DFT results

4H-SiC (P63mc), technetium substitutional on silicon, 4H polytype, charge 0, spin 1/2, on the quasi-cubic site of Si, about C1 symmetry, nucleus: Si with 4 C at 1.88 to 1.90 Å, 3.04 Å from the atom with the most spin; DD-PBE0 on HSE06 geometries (remark: the isotropic part lacks core polarization); ²⁹Si Fermi contact term -20.9 MHz; anisotropic ²⁹Si hyperfine constant b (A∥ = a + 2b) -1.84 MHz
diamond cubic Si (Fd-3m), interstitial Be, charge +1, spin 1/2, about D3d symmetry, nucleus: Si with 4 Si at 2.35 to 2.36 Å, 5.92 Å from the atom with the most spin, mean of 2 alike; PBEsol on HSE06 geometries (remark: rough, as it's sensitive to the k-mesh; the isotropic part lacks core polarization); ²⁹Si Fermi contact term -5.42 MHz; anisotropic ²⁹Si hyperfine constant b (A∥ = a + 2b) -0.57 MHz
beta-Si3N4 (P63/m), Tc on Si's site, charge -2, spin 1/2, about C1 symmetry, nucleus: Si with 4 N at 1.64 to 1.77 Å, 3.03 Å from the atom with the most spin; HSE06 (remark: the isotropic part lacks core polarization); ²⁹Si Fermi contact term -13.4 MHz; anisotropic ²⁹Si hyperfine constant b (A∥ = a + 2b) -1.17 MHz